DFT results

Within sX-LDA, ordered LaSe$_{0.5}$S$_{1.5}$ [#44] (remark: doubtful: it includes the strain energy of another functional's geometry) is found to have an E$_{mix}$ (ref. LaSe$_2$ and LaS$_2$, both Immm) of -10.64 meV/atom.